DFT results

Within HSE06 hybrid DFT, a substitutional zirconium impurity at the gallium site adjacent to a substitutional lithium impurity at the gallium site (ZrGa–LiGa) in monoclinic gallium(III) oxide (charge +1, spin 1, on the Ga site with 4 O at a mean 1.84 Å and the Ga site with 6 O at a mean 2.00 Å, about C1 symmetry, nucleus: O with 1 Li at 1.95 Å and 2 Ga at 2.01 to 2.02 Å, with the most spin) is found to have a principal component of A(¹⁷O) with the smallest absolute value of 42.3 MHz, a ¹⁷O A-tensor eigenvalue of intermediate magnitude of 43.6 MHz, an oxygen-17 hyperfine interaction tensor eigenvalue farthest from zero of -159 MHz and a core-polarization contribution to the ¹⁷O isotropic hyperfine coupling constant of 57.6 MHz.